Computed values

At the DFT (PBEsol) level, the band of the O-H stretch of weakly hydrogen-bonded OH bonded to Si (the lower in wavenumber of 2 such; 2 modes per cell) at the reacting site before the step Ru(chd)(CO)3 → Ru(chd)(CO)2* + CO (chd = 1,3-cyclohexadiene) on α-cristobalite SiO2(101) with 4.9 single silanols per nm² (1.6 nm² cell) (remark: not checked against measurements; rough, from few k-points) shows a per-cell infrared absorption intensity summed over x and y in the surface plane of 1000 km/mol.